We ran r²SCAN+rVV10 on ordered NaIn0.5Ga0.5Sn2 (#4) and found that its mass per unit volume is 5.23 g cm⁻³, its decomposition energy ΔE_d (compound minus competing phases) is 8 meV atom⁻¹ and its cohesive energy E_c is 2.93 eV atom⁻¹. When Zr7Al2MgN11 (#8) is calculated with r2SCAN meta-GGA, the mass per unit volume is 5.59 g cm⁻³, the decomposition energy ΔE_d (compound minus competing phases) is 71 meV atom⁻¹, the cohesive energy E_c is 6.55 eV atom⁻¹ and the electronic DOS g(E_F) is 0.19 per eV per atom. We ran r2SCAN meta-GGA on VHoB4 (#65) and found that its mass per unit volume is 7.25 g cm⁻³, its decomposition energy ΔE_d (compound minus competing phases) is -33 meV atom⁻¹ and its electronic DOS g(E_F) is 0.17 per eV per atom. We ran r2SCAN meta-GGA on Nb2O3F3 (#15) and found that its mass per unit volume is 3.86 g cm⁻³, its decomposition energy ΔE_d (compound minus competing phases) is -14 meV atom⁻¹, its cohesive energy E_c is 6.14 eV atom⁻¹ and its electronic DOS g(E_F) is 0.30 per eV per atom. When NbNiLaBaO6 (#11) is calculated with r²SCAN+U, the mass per unit volume is 6.59 g cm⁻³ and the decomposition energy ΔE_d (compound minus competing phases) is 57 meV atom⁻¹. When NiK3H4Br (#129) is calculated with r2SCAN meta-GGA, the mass per unit volume is 2.39 g cm⁻³, the decomposition energy ΔE_d (compound minus competing phases) is 19 meV atom⁻¹ and the cohesive energy E_c is 2.62 eV atom⁻¹. When In2CdGeN4 (#31) is calculated with r2SCAN meta-GGA, the mass per unit volume is 6.81 g cm⁻³, the decomposition energy ΔE_d (compound minus competing phases) is -3 meV atom⁻¹ and the cohesive energy E_c is 3.72 eV atom⁻¹. We ran r2SCAN meta-GGA on MgZn2Sb3 (P21/c) and found that its mass per unit volume is 5.38 g cm⁻³, its decomposition energy ΔE_d (compound minus competing phases) is 45 meV atom⁻¹ and its cohesive energy E_c is 2.20 eV atom⁻¹. We ran r2SCAN meta-GGA on Ga2InNi3 (#191) and found that its mass per unit volume is 8.06 g cm⁻³, its decomposition energy ΔE_d (compound minus competing phases) is -1 meV atom⁻¹, its cohesive energy E_c is 4.02 eV atom⁻¹ and its electronic DOS g(E_F) is 0.45 per eV per atom. When Al4Be16Rh3Ru (#215) is calculated with r2SCAN meta-GGA, the mass per unit volume is 4.85 g cm⁻³, the decomposition energy ΔE_d (compound minus competing phases) is -10 meV atom⁻¹, the cohesive energy E_c is 4.63 eV atom⁻¹ and the electronic DOS g(E_F) is 0.14 per eV per atom. We ran r2SCAN meta-GGA on Ti4AlSi2N8 (#186) and found that its mass per unit volume is 4.28 g cm⁻³, its decomposition energy ΔE_d (compound minus competing phases) is 85 meV atom⁻¹, its cohesive energy E_c is 6.24 eV atom⁻¹ and its electronic DOS g(E_F) is 0.22 per eV per atom. We ran r2SCAN meta-GGA on BiLa4O4I (#12) and found that its mass per unit volume is 6.85 g cm⁻³, its decomposition energy ΔE_d (compound minus competing phases) is 13 meV atom⁻¹ and its cohesive energy E_c is 6.15 eV atom⁻¹. When CuK3O3 (#136) is calculated with r²SCAN+U, the mass per unit volume is 3.12 g cm⁻³ and the decomposition energy ΔE_d (compound minus competing phases) is 31 meV atom⁻¹. We ran r2SCAN meta-GGA on Mg2CaCs4Br4Cl6 (#64) and found that its mass per unit volume is 3.31 g cm⁻³, its decomposition energy ΔE_d (compound minus competing phases) is 37 meV atom⁻¹ and its cohesive energy E_c is 3.47 eV atom⁻¹. We ran r²SCAN+rVV10 on BeCd4Te5 (#82) and found that its mass per unit volume is 5.74 g cm⁻³, its decomposition energy ΔE_d (compound minus competing phases) is 11 meV atom⁻¹ and its cohesive energy E_c is 2.65 eV atom⁻¹. We ran DFT (PBEsol) on LiVS2 (R3m) and found that its mass per unit volume is 3.63 g cm⁻³ and its decomposition energy ΔE_d (compound minus competing phases) is 16 meV atom⁻¹.